Computed values

Al$_{3}$In$_{2}$BAs$_{6}$ [Cm], $\mathrm{Ge_{In}}$ (site 2 of 2), sublattice concentration 1/6 by BEEF-vdW → calculated widest band gap in the vicinity of the Fermi level 0.485 eV, calculated ε(lowest unoccupied) − ε(highest occupied) 0.000 eV
Zr4CoPd [P4/mcc], (101) surface, 8.3 Å film by hybrid DFT (HSE06) (remark: doubtful: it includes the strain energy of another functional's geometry) → specific surface energy 1.8 J/m²
Cu$_{2}$Ca$_{2}$PAs [P$\bar{6}$m2], (11$\bar{2}$0)-oriented surface, 8.1 Å thick film by BEEF-vdW → valence band maximum below the vacuum level 4.0 eV
ZnPt$_{3}$Ca$_{2}$ [R$\bar{3}$m], $\mathrm{Vac_{Zn}}^{×}$, cell size N$_{atoms}$ = 24 by DFT (r2SCAN) → density of states within about 0.4 eV of the Fermi energy 0.410 states/eV per atom